Crystal & Case & Functional & Remark & Result \\
\hline
a parallel bilayer of MgCl2 on PtSe2 in AbC CaB stacking & sites lettered from the bottom, anions in capitals, strained to a common lattice & rev-vdW-DF2 & not checked against measurements & electrostatic potential step Δφ across the slab (vacuum above minus below) 110.3 mV \\
bilayer of α-In2Se3-type Ga2Te3 (fourfold side down) in AbBcA BcCaB stacking & stacking notation starts at the bottom, capitals mark anions & r²SCAN+rVV10 & not checked against measurements; rough, as the gap is nearly or fully closed; a layer's own planes slip at some shifts, so it may keep its form only by symmetry & electrostatic potential step Δφ across the slab (vacuum above minus below) -1256.7 mV; interlayer electron transfer (bottom to top) -11.58 ×10¹² cm⁻² \\
bilayer of MoSiGeN4 (N-Si-N-Mo-N-Ge-N from the bottom) on WSi2N4 in AbBcBbA BaAcAaB stacking & site letters run upward, cations lowercase and anions uppercase, layers constrained to equal in-plane lattice constants & HSE06-D3(BJ) on r²SCAN+rVV10 geometries & not checked against measurements & electrostatic potential step Δφ across the slab (vacuum above minus below) -582.5 mV \\
a bilayer of ZrSSe (S-Zr-Se from the bottom) on ZrS2 in AbC BaC stacking & sites lettered from the bottom, anions in capitals, strained to a common lattice & HSE06-D3(BJ) on r²SCAN+rVV10 geometries & not checked against measurements & electrostatic potential step Δφ across the slab (vacuum above minus below) -53.7 mV \\
AbC CaB-stacked PtSSe on HfS$_{2}$, with PtSSe ordered Se-Pt-S from the bottom & site letters run upward, cations lowercase and anions uppercase, layers constrained to equal in-plane lattice constants & optB86b-vdW & not checked against measurements & electrostatic potential step Δφ across the slab (vacuum above minus below) -607.9 mV \\
a bilayer of GaSe-type Ga2SSe (S-Ga-Ga-Se from the bottom) in AbbA CaaC stacking & sites lettered from the bottom, anions in capitals & rev-vdW-DF2 & not checked against measurements & electrostatic potential step Δφ across the slab (vacuum above minus below) 509.3 mV; interlayer shear phonon frequency with the layers treated as rigid 13.8 cm^-1; LB mode frequency (rigid-layer approximation) 26.9 cm^-1 \\
AbC CaB-stacked ZrSSe on PtSe$_{2}$, with ZrSSe ordered S-Zr-Se from the bottom & site letters run upward, cations lowercase and anions uppercase, layers constrained to equal in-plane lattice constants & rev-vdW-DF2 & not checked against measurements & electrostatic potential step Δφ across the slab (vacuum above minus below) -178.3 mV \\
bilayer of HfSSe (S-Hf-Se from the bottom) midway between AbC AcB and AbC BaC stacking & stacking notation starts at the bottom, capitals mark anions & optB86b-vdW & not checked against measurements & electrostatic potential step Δφ across the slab (vacuum above minus below) -19.1 mV \\